PBEsol+U+SOC run on LaPd2Pt2Ag (Imm2) finished: density of states within about 0.2 eV of the Fermi energy = 0.749 states/eV per atom
r²SCAN+D3(BJ)-ATM run on ordered Al0.5Ga0.5O (Imm2) finished: static relative permittivity = 10
r2SCAN run on CaLaAgSeTe2 (Cmcm) (remark: without LO-TO splitting) finished: ω_max(Γ) = 160 cm⁻¹
HSE06+BSE run on BaBeGeO4 (Cm) finished: electron–hole binding energy of the lowest direct excitonic state = 0.704 eV, RI at 589 nm (incl. excitons) = 1.843